DFT results

C1 Ga1 Mo2 (No. 187)
functional: MACE-MPA-0 (machine-learned potential)
remark: without LO-TO splitting
maximum zone-center phonon frequency (no LO-TO splitting): 498 cm^-1

As5 Ga3 Sb2 (No. 44)
functional: GW (G0W0@r2SCAN)
calculated minimum direct energy gap: 1.818 eV

Ba3 Fe1 Mn2 O9 (No. 156), biaxial ε<sub>∥</sub> = -0.75%, (0001) plane
functional: PBEsol+DMFT
largest paramagnetic-state d-shell local moment at long times: 3.762 μ_B
maximum instantaneous local moment of a d shell: 3.919 μ_B

As2 Cs1 Mg4 P1 (No. 123)
functional: MACE-MPA-0 (machine-learned potential)
remark: without LO-TO splitting
maximum zone-center phonon frequency (no LO-TO splitting): 278 cm^-1